First-principles data

According to PET-OMAD-S (machine-learned potential), Hf3Ti2MoN6 (Pm) has a G_VRH of 132.1 GPa, a VRH-averaged elastic modulus E of 339.8 GPa and a νH of 0.286. According to SevenNet-0 (machine-learned potential), TaNb3N4 (Imm2) has a G_VRH of 93.84 GPa, a VRH-averaged elastic modulus E of 255.3 GPa, a νH of 0.360, a polycrystalline longitudinal sound velocity of 6.631 km s⁻¹, a transverse wave speed cT in a polycrystalline solid of 3.099 km s⁻¹ and a Debye temperature derived from elastic moduli of 467.7 K. According to PET-MAD-S 1.6 (machine-learned potential), Y3SeS2 (Immm) has a G_VRH of 37.45 GPa, a VRH-averaged elastic modulus E of 98.09 GPa, a highest zone-center phonon frequency of the computed cell of 280.5 1/cm, an energy of mixing ΔE_mix (reference states: YS and YSe, both in space group Fm-3m) of 11.48 meV per atom, a νH of 0.310 and a polycrystalline longitudinal sound velocity of 5.137 km s⁻¹. According to PET-OMat-S (machine-learned potential), Fe4Mn3Pt (P4/mmm) has a G_VRH of 53.49 GPa, a VRH-averaged elastic modulus E of 142.6 GPa, an elastic stiffness c11 of 154.7 GPa, an elastic stiffness c12 of 132.5 GPa, an elastic stiffness c13 of 134.3 GPa and an elastic stiffness c33 of 173.6 GPa. At the PET-OMat-S+D3(BJ) (machine-learned potential) level, SnSi2Ge3 (Imm2) shows a G_VRH of 42.02 GPa and a VRH-averaged elastic modulus E of 103.8 GPa. At the MACE-MPA-0 (machine-learned potential) level, TiSiC2 (P63mc) shows a G_VRH of 60.17 GPa, a VRH-averaged elastic modulus E of 161.2 GPa, an elastic stiffness c11 of 277.9 GPa, an elastic stiffness c12 of 167.9 GPa, an elastic stiffness c13 of 96.20 GPa and an elastic stiffness c33 of 248.8 GPa. At the SevenNet-l3i5 (machine-learned potential) level, Hf2ZrTi3H6 (Pm) shows a G_VRH of 20.57 GPa, a VRH-averaged elastic modulus E of 58.59 GPa, a highest zone-center phonon frequency of the computed cell of 1825 1/cm and an energy of mixing ΔE_mix (reference states: ZrTiH2 and HfTiH2, both in space group Pm) of 1.676 meV per atom. According to MACE-MPA-0 (machine-learned potential), MnPd4Zn (P21/m) (remark: not the ground state) has a G_VRH of 45.67 GPa, a VRH-averaged elastic modulus E of 123.3 GPa, a νH of 0.350, a polycrystalline longitudinal sound velocity of 4.451 km s⁻¹, a transverse wave speed cT in a polycrystalline solid of 2.137 km s⁻¹ and a Debye temperature derived from elastic moduli of 289.4 K.